Simulation summary

Crystal & System & Method & Remark & Quadrupole coupling C_Q of ¹¹⁵In [MHz] \\
\hline
a-InGaZnO$_{4}$ (low density, 4.75 g/cc) & In atom (bonded to 5 O and 1 H; to 6 O without the defect; 2.28 Å from the defect) at an O vacancy holding one H (charge +1; as H on metal; the missing O was bonded to 2 In and 1 Ga; nearest metals Ga at 1.8 Å, In at 2.3 Å, In at 2.4 Å, Ga at 3.3 Å and Zn at 3.4 Å) & HSE06 on r2SCAN geometries & such values missed their lab check, which had only other elements; a learned potential made the glass; the sign means little, as η is near 1 & -174 \\